Computed values

r2SCAN+rVV10 gives initially clean Mo(110) after adsorption of 10.7 F atoms per nm² (0.84 nm² cell) (remark: from a provisional projection) a mean ICOHP of the intact Mo–Mo back bonds before modification, for surface Mo bonded to 1 F of the added atoms of -2.27 eV and an average back-bond ICOHP to Mo after surface modification (unbroken bonds, surface Mo with 1 added F) of -2.26 eV.